vdW-DF3-opt1 gives Hf2Ge (space group I4/mcm) (+1.5% uniaxial strain along [110]) a density of states within about 0.2 eV of the Fermi level of 0.414 states/eV per atom, an energy relative to the unstrained cell of 2.400 meV/atom and a uniaxial stress, positive in tension of 3.081 GPa.
PET-OMAD-S+D3(BJ) (machine-learned potential) predicts that CdI2-type nickel dioxide (under uniaxial strain of -3% in the [0001] direction) has a volume of 9.5 Å³/atom.
DFT-PBEsol predicts that BaLi4Sb2 (space group R-3m) has a volume of 24.0 Å³/atom.
r²SCAN+SOC predicts that ordered La4YSbSe0.5S1.5 (space group C2/m, #12) (remark: doubtful: it includes the strain energy of another functional's geometry) has an energy of formation of -1.31 eV/atom.